{"formula": "Ti6Zn2AlIn3", "sg": "I4mm", "xc": "DFT-LDA", "DOS within ~0.4 eV of E_F [states/eV per atom]": 0.932}
{"formula": "Mg2NbO3", "sg": "C2/m", "xc": "HSE06 hybrid DFT", "DOS within ~0.4 eV of E_F [states/eV per atom]": 0.253}
{"formula": "CaMg", "sg": "Cmmm", "xc": "SCAN+rVV10", "DOS within ~0.4 eV of E_F [states/eV per atom]": 0.785}
{"formula": "La3Y3InGa2Ge3", "sg": "C2", "case": "-1.5% biaxial strain in the (001) plane", "xc": "HISS", "DOS within ~0.4 eV of E_F [states/eV per atom]": 0.534, "E_strained − E_unstrained [meV per atom]": 5.948, "average of the two in-plane principal stresses (tension taken as positive) [GPa]": -2.516}